| Formula | Space group | Case | Theory | Cutoff frequency for 50% of the phonon heat transport [cm⁻¹] | Cutoff frequency for 90% of the phonon heat transport [cm⁻¹] |
|---|---|---|---|---|---|
| KCuPO4 | Cmce | at 300 K | r2SCAN | 48 | 197 |
| KNaThF6 | P-3 | at 300 K | r2SCAN | 38 | 216 |
| rhombohedral RhCa3O6 | R-3 | evaluated at temperature T = 300 K | r2SCAN | 65 | 150 |
| monoclinic WNiO4 | C2/m | evaluated at temperature T = 300 K | r²SCAN+U | 52 | 117 |
| monoclinic Eu2RbF8 | C2/m | evaluated at temperature T = 300 K | r2SCAN | 52 | 175 |
| beta-Nb2C | - | evaluated at temperature T = 300 K | r2SCAN | 131 | 208 |
| β-WLa2O6 | - | evaluated at temperature T = 300 K | r2SCAN | 50 | 315 |
| orthorhombic Hf2CuLaN4 | Cmcm | evaluated at temperature T = 300 K | r2SCAN | 69 | 202 |